{"compound": "reaction CH2CHCH* + O* → CH2CCH* + OH* on the Rh(100) surface", "method": "rev-vdW-DF2", "r(C···H) of the scissile bond in the transition structure [angstrom]": 1.34, "H-O bond length in the transition state (forming bond) [angstrom]": 1.37, "imaginary frequency of the transition state (magnitude, rigid slab) [cm^-1]": 1458, "q_ads(TS), net Bader charge [e]": -0.90, "zero-point energy correction to the forward activation energy [eV]": -0.11}
{"compound": "surface reaction cyclo[CH(CH2CH3)CH2CH2CH2CH2](ads) → cyclo[C(CH2CH3)CH2CH2CH2CH2](ads) + H(ads) on Ir(100)", "method": "rev-vdW-DF2", "r(C···H) of the scissile bond in the transition structure [angstrom]": 1.53, "imaginary frequency of the transition state (magnitude, rigid slab) [cm^-1]": 890, "q_ads(TS), net Bader charge [e]": 0.12, "zero-point energy correction to the forward activation energy [eV]": -0.14}
{"compound": "reaction Ni(dmap)2* → Ni(CH3N(CH3)CH2C(CH3)O)(dmap)* + H* on Ni/Si-terminated NiSi(111) precovered with 7.8 Ni per nm²", "system": "1.54 nm² cell, dmap: 1-dimethylamino-2-propoxide", "method": "rev-vdW-DF2", "remark": "the barrier may be too high, as the path starts above the reactants' lowest state", "r(C···H) of the scissile bond in the transition structure [angstrom]": 1.57, "imaginary frequency of the transition state (magnitude, rigid slab) [cm^-1]": 699, "q_ads(TS), net Bader charge [e]": -0.70, "zero-point energy correction to the forward activation energy [eV]": -0.18}
{"compound": "loss of one H atom from adsorbed CH3CHCHC(CH3)O to the Co/Si-terminated CoSi2(110) surface, leaving CH3CCHC(CH3)O* and H*", "method": "rev-vdW-DF2", "r(C···H) of the scissile bond in the transition structure [angstrom]": 1.73, "imaginary frequency of the transition state (magnitude, rigid slab) [cm^-1]": 668, "q_ads(TS), net Bader charge [e]": -1.64, "zero-point energy correction to the forward activation energy [eV]": -0.14}
{"compound": "the reaction Ru(C2H5)Cp(CO)2* + O* → Ru(cyclo[CCHCHCHCH])(C2H5)(CO)2* + OH* on Ru(10-15) precovered with 5.9 O per nm²", "system": "1.69 nm² cell", "method": "rev-vdW-DF2", "remark": "the barrier may be far too high, as the path may not begin at the reactant's lowest pose; the layer rearranges into a higher form than its reference, and a lower one may exist; the search may have missed a lower arrangement of the layer", "r(C···H) of the scissile bond in the transition structure [angstrom]": 1.51, "H-O bond length in the transition state (forming bond) [angstrom]": 1.14, "imaginary frequency of the transition state (magnitude, rigid slab) [cm^-1]": 837, "q_ads(TS), net Bader charge [e]": -1.15, "zero-point energy correction to the forward activation energy [eV]": -0.16}
{"compound": "splitting of chemisorbed CH3CHCH2 into adsorbed CH2CHCH2 and a hydrogen adatom on Al-terminated Ni2Al3(10-11)", "method": "rev-vdW-DF2", "r(C···H) of the scissile bond in the transition structure [angstrom]": 1.73, "imaginary frequency of the transition state (magnitude, rigid slab) [cm^-1]": 649, "q_ads(TS), net Bader charge [e]": -1.43, "zero-point energy correction to the forward activation energy [eV]": -0.15}